Calculated properties

We ran hybrid DFT (HSE06) on Si dangling bond back-bonded to two Si and one O near the SiO₂/Si(001) interface (1.2 Å into the Si from interface 1, total charge 0, reaction: Si• + HF → Si-F + H) (remark: one path at one site in one model; not checked against measurements) and found that its ΔE_rxn (separated reactants → separated products) is -0.25 eV. We ran rev-vdW-DF2 on the reaction Ir(acac)3(g) + 3/4 B2H6(g) → Ir(s) + 3/2 BH2OC(CH3)(CHC(CH3)(O))(g) + 3 C2H4(g) + 3/2 CO2(g) (acac: acetylacetonate) (remark: this method missed its lab check, putting depositions too far uphill) and found that its reaction energy from total electronic energies is -0.38 eV, its free energy of reaction, ΔG_r, at 200 °C and a partial pressure of 1 bar for each gas is -3.89 eV, its free energy of reaction, ΔG_r, at 300 °C and a partial pressure of 1 bar for each gas is -4.56 eV and its free energy of reaction, ΔG_r, at 400 °C and a partial pressure of 1 bar for each gas is -5.23 eV. We ran binary-encounter-Bethe (BEB) theory on G0W0 levels//ωB97X-D3(BJ) on gaseous WO(OMe)2 (name: dimethoxooxotungsten) (remark: not checked against measurements) and found that its total electron ionization (EI) cross-section maximum is 16.6 Å² and its peak position of the electron-impact ionization cross section is 80 eV. We ran hybrid DFT (HSE06) on O on P's site next to interstitial H in zinc-blende GaP (F-43m) (charge +1, spin 1/2, about Cs symmetry, nucleus: P with 4 Ga at 2.35 to 2.36 Å, 5.82 Å from the atom with the most spin, mean of 2 alike) (remark: this charge is never the stable one) and found that its spin-up minus spin-down electron count in the atom's Voronoi cell is 0.016 electrons, its local s-channel spin population (PAW-sphere projection) is 0.002 electrons and its p-orbital spin population in the atom's PAW sphere is 0.009 electrons. We ran rev-vdW-DF2//r2SCAN+rVV10 on a neutral P atom on As's site in clean GaAs(110), strained by +3.0% in its plane (1.44 nm² cell) (remark: r2SCAN+rVV10 missed its lab check) and found that its segregation energy from the 6th layer to the outermost layer, negative when segregation is favoured is 0.18 eV, its segregation energy from the sixth atomic layer to the second atomic layer, negative if favourable is 0.00 eV, its segregation energy from the sixth atomic layer to the third atomic layer, negative if favourable is 0.02 eV and its segregation energy to the 4th atomic layer from the 6th (negative = energetically favored) is 0.00 eV. When a Ti atom occupying a Ge lattice site (Ti_Ge) in quartz-type germanium dioxide (charge +1, spin 1/2, about C1 symmetry, nucleus: Ge with 4 O at 1.73 to 1.75 Å, 3.64 Å from the atom with the most spin) is calculated with DD-PBE0 on HSE06 geometries (remark: a lower, rearranged state exists), the ⁷³Ge NQCC (eQV_zz/h) is -17.9 MHz and the spin-up minus spin-down electron count in the atom's Voronoi cell is -0.001 electrons. When a Hf–Mg defect pair (Hf_Zr–Mg_Zr) in m-zirconia (charge -1, spin 1/2, about C1 symmetry, nucleus: Mg with 6 O at 2.02 to 2.24 Å, part of the defect, 2.18 Å from the atom with the most spin) is calculated with PBEsol on HSE06 geometries (remark: this charge is never the stable one; the isotropic part lacks core polarization), the isotropic hyperfine constant a(²⁵Mg) is 1.98 MHz and the anisotropic ²⁵Mg hyperfine coupling constant b (A∥ = a + 2b) is -0.17 MHz. When a surface O atom (bonded to Si, and to C of the adsorbate; 1.7 Å below the adsorbate-free surface's top heavy atom) beside reacted CF2 (inserted into a surface Si-O bond) on am-SiO₂ with a surface F concentration of 4.1 at./nm² (adsorbed at an areal density of 0.69/nm²) is calculated with PBEsol ΔSCF on r2SCAN+rVV10 geometries (remark: its lab check passed, but had no case like this; one small patch, and a learned potential made the glass; the surface is metastable, as it has a lower form; other products may be lower), the O 1s core-level binding energy (CLBE, from the surface's pre-adsorption vacuum level, aligned to one measured peak) is 539.32 eV and the O 1s binding energy shift relative to the substrate peak is 0.55 eV.